Calculated properties

| compound | symmetry | functional | mean distance from Co to its 14 nearest neighbours [Å] |
|---|---|---|---|
| orthorhombic Pt₂CoNiCu₄Al₈ | No. 42 | PBE | 2.746 |